First-principles data

We ran optB86b-vdW on r2SCAN geometries on vacancy-mediated migration of Rh in Ni₂Si [Pnma, #62] (at a Ni lattice site with a paired Ni vacancy, cell axes ordered b < a < c) (remark: the same calculation in r2SCAN missed its lab check) and found that its activation energy of diffusion at a fixed vacancy concentration is 1.10 eV. We ran DFT-r2SCAN on an O atom (bonded to 1 In and 2 Ga; 2.67 Å from the defect) at interstitial H (charge -1; as a hydroxyl; nearest metals In at 2.4 Å, In at 2.5 Å, In at 2.5 Å, In at 2.6 Å and Ga at 3.0 Å) in amorphous oxide of In and Ga in the atomic ratio 2:1 (remark: such values missed their lab check; a learned potential made the glass; metals trap two of the electrons, and in HSE06 such forms are almost never as stable as charge +1; includes a lasting rearrangement of the glass) and found that its quadrupole coupling C_Q of ¹⁷O is 5.82 MHz and its field-gradient asymmetry η is 0.20. When gaseous V(NtBu)H3⁻ (doublet, anion of: (tert-butylimido)trihydridovanadium) is calculated with ωB97X-D3(BJ), the largest H-V-N angle is 115 degrees. When the reaction Hf-O + H2 → Hf-H + H-O of one molecule with one Hf-O bond in amorphous-phase Hf₂Si₂O₅N₂ (at one 2.17 Å bond taken as typical, where the attacked hafnium bonds to 6 O and 1 N and the departing oxygen to 1 Si and 2 Hf, making angles of 98° and 121° with the bond) is calculated with PBE0-D3(BJ) on r2SCAN+rVV10 geometries (remark: a learned potential made the glass; the attacked bond doesn't fully break), the calculated gap of the cell at Γ (at the transition state) is 5.27 eV and the calculated gap of the cell at Γ (in the product) is 5.31 eV. We ran TASK on r2SCAN geometries on AlAs (F-43m) with Si on 3.12% of the As sites (6.8×10²⁰ cm⁻³) (periodic array of neutral dopants, at the undoped r2SCAN lattice, no spin-orbit coupling) (remark: not checked against measurements) and found that its spectral weight kept by the unfolded band (at the Fermi surface) is 68 %, its share of the band on Si (at the Fermi surface) is 13 % and its share of the band on the replaced atom before doping (at the Fermi surface) is 2.6 %. We ran DD-PBE0 on r2SCAN geometries on an extra Mo atom in amorphous ZrO2 (charge +1, Fermi level at mid-gap, mean over cells' lowest sites) (remark: not checked against measurements; a learned potential made the glass; charge or spin leaves the guest in some cells) and found that its solution energy (against a free Mo atom) is -3.59 eV. We ran harmonic transition-state theory on RPBE//rev-vdW-DF2 on the dissociation of adsorbed IrH(CO)₄ into adsorbed Ir(CO)₄ and H on CO-precovered Ir(111) (5.8 CO per nm²) (simulation cell of 1.03 nm² in the surface plane) (remark: the layer rearranges into a higher form than its reference, and a lower one may exist; an adsorbed state may be short-lived; it may split as it lands; only an estimate, as no saddle converged; may be too fast, as any rise to the separated fragments isn't counted; the reactant is unbound in this method, so this means little) and found that its log10 of the forward rate constant in s⁻¹ (200 °C) is 11.7, its log10 of the forward rate constant in s⁻¹ (300 °C) is 12.1 and its log10 of the forward rate constant in s⁻¹ (400 °C) is 12.3. We ran r2SCAN+rVV10 on rescaled r2SCAN geometries on the bound Br–vacancy pair, with the vacancy on the Si site, in TiSi₂ [Cmcm, #63] (energetically preferred Si site, Br adjacent to 4 Ti and 8 Si, includes forming the vacancy, Br₂ gas as the bromine source, removed atom going to pure silicon) (remark: not checked against measurements) and found that its solution energy (without zero-point energy) is 2.94 eV and its solution energy (with zero-point energy from r2SCAN) is 2.96 eV. When the Al_{Zr}-Si_{Hf} associate in HfZrO₄ [Pc, #7] (polar orthorhombic phase, Hf and Zr in alternate (001) planes, charge 0, spin 1/2, about C1 symmetry, nucleus: O with 1 Si at 1.79 Å, 1 Zr at 2.50 Å and 1 Hf at 2.74 Å, with the most spin) is calculated with r2SCAN on HSE06 geometries (remark: a lower, rearranged state exists; in a test radical the isotropic part was over 25% off the all-electron value), the isotropic ¹⁷O hyperfine coupling a is -90.2 MHz and the axial ¹⁷O hyperfine coupling b (A∥ = a + 2b) is -107 MHz. We ran rev-vdW-DF2 on an ordered monolayer of the thiol C6H6S (R-SH → RS* + H*, R = phenyl, H* on a surface anion) on adsorbate-free MgO(100) (areal density 3.79 nm⁻², 2-molecule supercell) (remark: not checked against measurements; protons moved, so the layer isn't quite the equation's product) and found that its reaction energy per molecule (from the uncoated surface and the gas, negative if favourable) is -0.85 eV and its reaction energy per area (from the uncoated surface and the gas, negative if favourable) is -3.2 eV/nm². We ran RPBE on rescaled r2SCAN geometries on a free-standing 0.73 nm thick (001) film of HfSi2 [Cmcm] (4 atomic layers) (remark: this method missed its lab check on elements' work functions) and found that its work function is 4.22 eV. When an O vacancy near the a-Al₂O₃/monolayer-MoS₂ interface (interface 1, depth 2.1 Å into a-Al₂O₃, 3 aluminum neighbors) is calculated with HSE06+D3(BJ) (remark: one site in one model; shallow levels aren't counted; a nearby site is lower; a lower state of another sort isn't counted; includes a wider rearrangement of the stack; a lower structure may be missing), the stable charge across the gap of monolayer MoS2 is 2 e. We ran r2SCAN+rVV10//rev-vdW-DF2 on the reaction NiCp(NO)* → Ni(cyclo[CCHCHCHCH])(NO)* + H* on Si-terminated NiSi2(111) precovered with 5.2 I per nm² (simulation cell of 1.15 nm² in the surface plane) (remark: the same calculation in rev-vdW-DF2 missed its lab check on clean surfaces' barriers) and found that its energy of the transition state relative to the gas-phase reactant is 0.42 eV. We ran DFT-HSE06 on the C_{Si}-Hᵢ associate in zinc-blende SiGe (chemically ordered alloy, total spin moment of 0 μ_B in the +1 charge state and 1 μ_B in the 0 charge state) (remark: the same atoms are lower as another defect) and found that its mass-weighted displacement ΔQ between the charge states (+1/0) is 1.65 amu^½ Å and its largest displacement of an atom between the charge states (+1/0) is 0.13 Å. We ran harmonic transition-state theory on optB88-vdW//rev-vdW-DF2 on the reaction Ni(dmap)2* → Ni(CH3N(CH3)CH2C(CH3)O)(dmap)* + H* on Ni(111) (dmap: 1-dimethylamino-2-propoxide) (remark: the same calculation in rev-vdW-DF2 missed its lab check on barriers) and found that its log10 of the forward rate constant in s⁻¹ (200 °C) is 6.6, its log10 of the forward rate constant in s⁻¹ (300 °C) is 8.0, its log10 of the forward rate constant in s⁻¹ (400 °C) is 9.0, its log10 of the backward rate constant in s⁻¹ (300 °C, per site at unit coverages) is 5.0 and its log10 of the reaction probability per collision from the gas (300 °C) is 0.0. We ran PBEsol on HSE06 geometries on the F_{O}-La_{Zr} associate in zircon-type ZrSiO₄ (charge +1, spin 1/2, about C1 symmetry, nucleus: Si with 4 O at 1.60 to 1.65 Å, 1.65 Å from the atom with the most spin) (remark: the defect's images may have set the spin's place; the isotropic part lacks core polarization) and found that its isotropic ²⁹Si hyperfine coupling a is 18.7 MHz and its axial ²⁹Si hyperfine coupling b (A∥ = a + 2b) is -0.71 MHz. We ran r2SCAN+rVV10 on the reaction B(CH3)3(g) → B(CH3)2* + CH3* (dissociative adsorption) at the two atoms of one dimer (bare Si and bare Si) on silicon (001)-2x1 passivated with chlorine except at the sites involved (periodic cell with a 2.36 nm² cross section) (remark: its k-points omit Γ, so the gap may be too wide) and found that its highest occupied level of the slab (before the step, relative to vacuum) is -6.06 eV and its lowest unoccupied level of the slab (before the step, relative to vacuum) is -4.90 eV. When Sc on Ga's site next to interstitial Be in wurtzite GaN [P63mc] (charge +2, Cs symmetry, local vibrational mode: the 3rd highest of 7, mostly of atoms other than the defect's Be, in a phonon gap) is calculated with HSE06 at r2SCAN's lattice (remark: its lab check passed, but had no case like this), the harmonic wavenumber is 504 cm-1. We ran r2SCAN+rVV10 on the reaction Al-N + NH3 → Al-NH2 + H-N of one molecule with one Al-N bond in amorphous Al3O3N (at one 1.91 Å bond picked as typical, with the attacked Al bonded to 1 O and 3 N, and the leaving N to 4 Al at angles of 87°, 113° and 114° to the bond) (remark: not checked against measurements; a learned potential made the glass; other bonds change too; the search is unsure in glasses with a metal) and found that its energy of the molecule beside the bond before it reacts (relative to the free gas and the empty glass) is 1.87 eV. When the band of the Si-O stretch of OH bonded to Si and Zr (one mode per cell) at the reacting site after the step Zr-O-H* + HfCl4 → Zr-O-HfCl3* + HCl (earlier: ZrCl4 binds at O-H and loses Cl as HCl, then H2O replaces the grafted group's Cl with OH, releasing HCl (three times)) on α-cristobalite SiO2(101) with 4.9 single silanols per nm² (1.6 nm² cell) is calculated with rev-vdW-DF2 (remark: the product may have lower forms), the mean length of the stretching bonds is 1.696 Å. We ran DFT-PBEsol on Ni at the coincidence interface of Rh(111) with Si-terminated 3C-SiC(111) (one solute atom per 0.75 nm², matched at 4:3 surface cells, rotated by 30°, SiC strained by 0.7% and 0.7%) (remark: the same calculation in r2SCAN missed its lab check; an idealized interface, with no sites tried inside the SiC; the conductor would break within itself first; includes a transfer of charge that parted faces wouldn't have) and found that its Rice-Wang change in the work of separation per solute atom (negative if embrittling) (solute on the SiC fracture surface) is 0.05 eV. We ran PBEsol on HSE06 geometries on the N_{O}-Zn_{Sn} associate in tetragonal rutile SnO₂ (charge 0, spin 1/2, about C1 symmetry, nucleus: Sn with 6 O at 2.02 to 2.27 Å, 3.12 Å from the atom with the most spin) and found that its net spin on the atom (in its Voronoi cell) is 0.014 electrons. When an S atom (bonded to C, and to Ru of the surface) of intact adsorbed COS on clean Ru(0001) (areal coverage of 0.99 per square nanometer) is calculated with RPBE ΔSCF on r2SCAN+rVV10 geometries (remark: its lab check passed, but had no case like this; at best metastable, as a reacted form is lower), the core-level S 2p3/2 binding energy (from the Fermi level, calibrated to one measured line) is 163.54 eV. We ran DFT-r2SCAN on anatase TiO₂ (I41/amd) containing 9.1×10²⁰ cm⁻³ substitutional Zr on Ti sites (3.12% site fraction) (non-SOC calculation, ordered array of neutral impurities, host at its undoped r2SCAN lattice constants) (remark: the same calculation in HSE06 missed its lab check) and found that its calculated change in the band gap on doping (between the host-like band edges) is 0.032 eV.